Calculated properties

* As substituting for Si at the Σ5 (001) twist grain boundary in diamond-cubic Si, substituting on the most compressed Si site, charge 0, one solute atom per 1.48 nm²: DFT (r2SCAN) (remark: not checked against measurements; a carrier is delocalized, so it depends on the cell's size) impurity segregation energy with respect to the substitutional position in bulk Si (negative = attractive) -0.12 eV